hybrid DFT (HSE06) gives ZrAsSe [P4/nmm] a computed band gap of 0.0 eV.

hybrid DFT (HSE06) gives triclinic Lu4Zr3O12 [P1] a computed band gap of 6.0 eV.

hybrid DFT (HSE06) predicts that monoclinic Ag2AuGaF6 [C2/m] has a computed band gap of 2.8 eV.

hybrid DFT (HSE06) predicts that SrZn2As2 [Pnma] has a computed band gap of 1.1 eV.

hybrid DFT (HSE06) gives orthorhombic SmCrO3 (remark: 4f levels left out) a computed band gap of 4.4 eV.

hybrid DFT (HSE06) predicts that monoclinic PdPtSn [P21/m] has a computed band gap of 0.0 eV.

r2SCAN+rVV10 gives CsRbSe5 [Cm] a computed band gap of 1.1 eV.

DFT (r2SCAN) gives FeCoNi2 [Cmmm] a computed band gap of 0.0 eV.

r2SCAN+rVV10 predicts that dimer-phase Cs3Sb2I9 has a computed band gap of 1.8 eV. Experimentally, Cs3Sb2I9 (layered perovskite, P-3m1) has a band gap of 2.05 eV.

DFT (r2SCAN) gives monoclinic MgFeCo2C [C2/m] a computed band gap of 0.0 eV.

DFT (r2SCAN) predicts that tetragonal Ni4AuGa3 [P4/mmm] has a computed band gap of 0.0 eV.

hybrid DFT (HSE06) predicts that BaSr2Ge3S9 [P-1] has a computed band gap of 3.4 eV.